Computed values

compound & space group & system & functional & remark & harmonic mean of the directional hole effective masses [m0] \\
\hline
Ca$_2$V$_2$O$_7$ (calcium pyrovanadate) & C2/m & - & DFT (LDA) & doubtful & 3.324 \\
4H-cadmium(II) bromide & - & 2D sheet, 4L & HSE06+D3 & doubtful: two programs disagree under rVV10 & 1.780 \\
ordered Hf$_{0.5}$Zr$_{0.5}$S$_3$ & Pm & - & TASK & doubtful & 1.036 \\
BaSr$_3$SnS$_5$ & Cm & - & DFT (LDA) & - & 0.363 \\